DFT results

compound; symmetry; case; theory; average distance from S to its 6 nearest neighbors [Å]
CaCe3Se2S2; Pmm2; 2 + 2 superlattice; PBEsol; 2.848